Calculated properties

a (100)-oriented Lu2Cu2In surface (space group P4/mbm) (d_slab = 3.6 Å) was studied in BEEF-vdW, where its work function φ equals 3.36 eV.
a (101)-oriented NiAu4 surface (space group I4/m) (d_slab = 10.0 Å) was studied in AM05, where its work function φ equals 4.96 eV.
Within r2SCAN, a (001) film of Ba2LaO3 (roughly 12 angstroms thick, using the ordered phase's crystallographic axes) is found to have a work function φ of 2.67 eV.
Within PBEsol, the (110) surface of Sc4CoCu3 (space group P4/mmm) (4.5 Å film) is found to have a work function φ of 3.39 eV.